Computed values

[GGA-PBEsol] AlGa2Li2Sn (Cm, #8): mean distance from Sn to its 7 nearest neighbours = 2.817 Å